Calculated properties

| compound | space group | system | theory | remark | energy of substitution [eV] |
|---|---|---|---|---|---|
| monoclinic La2NiCuGe4 | C2, No. 5 | Si atom occupying a Ge lattice site (site 2 of 4), sublattice concentration 1/16 | r2SCAN+rVV10+SOC | doubtful: it includes the strain energy of another functional's geometry | 0.09 |
| monoclinic YSc4In3N8 | Pm, No. 6 | O atom occupying a N lattice site (site 5 of 8), sublattice concentration 1/16 | PBEsol | - | -2.45 |
| monoclinic In5AlAs3Sb3 | Pm, No. 6 | Zn atom occupying an In lattice site (site 4 of 5), sublattice concentration 1/10 | r2SCAN | - | 0.56 |
| monoclinic HfS3 | P21/m, No. 11 | Bi atom occupying a S lattice site (site 3 of 3), sublattice concentration 1/24 | HSE06+D3(BJ) | - | 4.65 |